Calculated properties

- clean Co(0001) surface, reaction C2H3O2* → C2H3O* + O* at a full inhibitor layer of acetic acid (bound by AcOH → C2H3O2* + ½ H2; 6.8 per nm²), 1.47 nm² cell: transition-state theory on optB88-vdW//r2SCAN+rVV10 (remark: r2SCAN+rVV10 missed its lab check on layers' densities and losses; other bonds change too; the products may lie far above their lowest places; with estimated vibrations) log10 of the rate constant of the reverse reaction in s⁻¹ at 250 °C 12.2
- aminated monoclinic HfO2(001) surface with 3.8 NH2 and 3.8 OH groups per nm² (all in bridging sites), reaction O-H* + MoF6 → O-MoF5* + HF, 1.06 nm² cell: HSE06-D3(BJ)//r2SCAN+rVV10 (remark: not checked against measurements; the slab has a lower form) ΔE_rxn (separated reactants → adsorbed products) -0.82 eV, overall reaction energy, separated reactants to separated products -0.24 eV, E_des of the gaseous product 0.59 eV
- amorphous Si3N4 with 4.3 NH2 and 4.3 NH per nm², reaction N-H* + HfCl4 → N-HfCl3* + HCl at a full inhibitor layer of octylphosphonic acid (bound by OctPO3H2 + NH2* → PC8H18O3* + NH3; 4.3 per nm²), less one molecule per cell,, 1.16 nm² cell, gas at 10 Pa: transition-state theory on optB88-vdW//r2SCAN+rVV10 (remark: not checked against measurements; its edge-sharing tetrahedra may be unusually reactive; one patch of a glass that a learned potential made; the reference layer relaxed to a lower form; the slab has a lower form; with estimated vibrations) log10(r_net / s⁻¹) per site at 150 °C, competing reactions neglected -16.8, log10(r_net / s⁻¹) per site at 250 °C, competing reactions neglected -14.0, log10(r_net / s⁻¹) per site at 350 °C, competing reactions neglected -12.0
- wurtzite-type CoO(0001) surface with a bridging OH coverage of 5.7 nm⁻² (model of the native oxide of Co), reaction HfCp2Me2 → Hf(C5H5)2Me* + Me* (HfCp2Me2 = bis(cyclopentadienyl)dimethylhafnium), 1.40 nm² cell: optB88-vdW//r2SCAN+rVV10 (remark: not checked against measurements; this method nearly closes the oxide's gap) reaction energy to the adsorbed products relative to the separated reactants (annealed surface) -1.69 eV
- TiN(111) surface with 1 ML of F at the lattice positions of the next N layer, (cyclopentadienyl)tris(dimethylamido)hafnium adsorbed, 0.93 nm² cell: RPBE//r2SCAN+rVV10 (remark: not checked against measurements) molecular adsorption energy (negative if bound) 0.52 eV
- (3 OH + 1 H2O) per 4 top Ga atoms on GaN(0001), inhibitor layer of butanethiol (bound by BuSH + OH* → C4H9S* + H2O), 1.05 nm² cell: r2SCAN+rVV10 (remark: this method missed its lab check on layers' densities and losses; the slab has a lower form; this layer may not form) incremental reaction energy per molecule from 0 to 1 molecules per nm² -0.27 eV
- hydroxylated monoclinic ZrO2(-111), with 4.5 bridging OH per nm², carrying the product of O-H* + Ru(cymene)(chd) → O-Ru(cymene)(chd·H)*, reaction Ru(cymene)(chd·H)* + H2 → RuH(cymene)(chd·H)* + H* (with that H on an atom that held the fragment), 1.33 nm² cell, gas at 10 Pa: transition-state theory on r2SCAN+rVV10 (remark: not checked against measurements; a lower path may exist; the product can fall back, so it assumes a further step that takes 1 s; with estimated vibrations) log10(r_net / s⁻¹) per site at 150 °C, competing reactions neglected -9.5, log10(r_net / s⁻¹) per site at 250 °C, competing reactions neglected -9.8, log10(r_net / s⁻¹) per site at 350 °C, competing reactions neglected -9.9, log10(r_net / s⁻¹) per site at 450 °C, competing reactions neglected -10.0
- bare Si-Co-Si-terminated CoSi2(111) surface, reaction [C5H14NSi]* + Ru(tmm)(CO)3 → [C5H14NSi]Ru(tmm)(CO)2* + CO (Ru(tmm)(CO)3 = tricarbonyl(trimethylenemethane)ruthenium) at a full inhibitor layer of (dimethylamino)trimethylsilane (bound by SiMe3(NMe2) → SiC5H14N* + H*; 2.7 per nm²), 1.10 nm² cell: optB88-vdW//r2SCAN+rVV10 (remark: not checked against measurements; from a constrained structure, not a true saddle) transition-state level, with the zero of energy at the separated reactants 2.79 eV, reaction barrier from the adsorbed state 3.45 eV
- bare Ru(0001), TiBr4 adsorbed on a full inhibitor layer of butanethiol (bound by BuSH → C4H9S* + ½ H2; 5.7 per nm²), less one molecule per cell,, 1.57 nm² cell: r2SCAN+rVV10 (remark: it binds more strongly between the inhibitors; the adsorbed precursor is ionized, so this holds only at about one per cell) closest Br···H contact, Br of the molecule to H of an inhibitor 2.85 angstrom, precursor Ti height relative to the top of the undisturbed layer (highest heavy atom) 0.7 angstrom, Bader charge of the adsorbate -0.51 e
- clean Cu(111) surface, reaction C3H7O* + H2 → iPrOH + H* at a full inhibitor layer of isopropanol (bound by iPrOH → C3H7O* + ½ H2; 3.4 per nm²), 1.48 nm² cell: r2SCAN+rVV10 atoms-in-molecules (AIM) charge of the reacting O atom at the transition state -1.12 e
- amorphous Si2N2O with surface coverages of 1.7 nm⁻² for NH2, 3.4 nm⁻² for OH and 3.4 nm⁻² for NH, reaction N-H* + Hf(OtBu)4 → N-Hf(OtBu)3* + tBuOH (Hf(OtBu)4 = tetrakis(tert-butoxo)hafnium), 1.18 nm² cell: r2SCAN+rVV10 (remark: not checked against measurements; its edge-sharing tetrahedra may be unusually reactive; one patch of a glass that a learned potential made; the slab has a lower form) ΔE_rxn (separated reactants → adsorbed products) -1.11 eV, overall reaction energy, separated reactants to separated products -0.11 eV, reaction energy including product desorption, relative to the separated reactants, with the surface annealed -0.34 eV, E_des of the gaseous product 1.00 eV
- clean W(110) surface, reaction C11H26NSi* + H2O → C11H27NOSi + H* at a full inhibitor layer of (dimethylamino)dimethyl(octyl)silane (bound by SiMe2(nOct)(NMe2) → SiC11H26N* + CH3*; 1.3 per nm²), 1.48 nm² cell, gas at 10 Pa: transition-state theory on rev-vdW-DF2//r2SCAN+rVV10 (remark: r2SCAN+rVV10 missed its lab check on layers' densities and losses; crowded by its periodic images; the reference surface relaxed to a lower form) log10 of the rate constant of the reverse reaction in s⁻¹ at 250 °C -6.0, log10 of the reactive sticking probability at 250 °C -13.9
- dried amorphous SiO2 surface exposing strained Si sites (free OH density 1.4 nm⁻²), reaction O-H* + Mo(PhEt)2 → O-Mo(PhEt)(PhEt·H)* (Mo(PhEt)2 = bis(ethylbenzene)molybdenum), 1.45 nm² cell, gas at 10 Pa: transition-state theory on r2SCAN+rVV10 (remark: this method missed its lab check on sticking probabilities; a lower path may exist; one patch of a glass that a learned potential made; the slab has a lower form; with estimated vibrations) lg(A/s⁻¹) for the forward reaction of the adsorbed reactant, T = 250 °C 13.8, log10 of the forward rate constant from the adsorbed state (s⁻¹) at 250 °C -1.2
- clean Mo(110) surface, H2 adsorbed on a full inhibitor layer of trimethylamine (bound by NMe3 → C3H8N* + ½ H2; 3.3 per nm²), 1.54 nm² cell, gas at 10 Pa: transition-state theory on r2SCAN+rVV10 (remark: this method missed its lab check on layers' densities and losses) log10 θ_eq of the intact molecule at 250 °C, neglecting reactions -7.6
- clean Pt(111) surface, reaction C2H5O* + H2O → EtOH + OH* at a full inhibitor layer of ethanol (bound by EtOH → C2H5O* + ½ H2; 4.2 per nm²), 1.67 nm² cell, gas at 10 Pa: transition-state theory on r2SCAN+rVV10 (remark: this method missed its lab check on layers' densities and losses; other bonds change too) Arrhenius activation energy for reaction from the adsorbed state (250 °C) 1.27 eV, lg(A/s⁻¹) for the forward reaction of the adsorbed reactant, T = 250 °C 13.3, log10 of the forward rate constant from the adsorbed state (s⁻¹) at 250 °C 1.0, log10 of the rate constant of the reverse reaction in s⁻¹ at 250 °C 5.6, k_B T² d ln k_des/dT for the gaseous product at 250 °C 0.84 eV, log10 of the prefactor of desorption of the gaseous product in s⁻¹ at 250 °C 16.9
- Cp2MoH2-exposed amorphous TiO2 (4.1 OH·nm⁻²) carrying O-MoH(C5H5)2* from reaction with O-H*, with H2 released, H2 adsorbed, 1.46 nm² cell: r2SCAN+rVV10 (remark: one patch of a glass that a learned potential made) minimum H(molecule)–O(surface) distance 2.63 angstrom, Bader charge of the adsorbate 0.00 e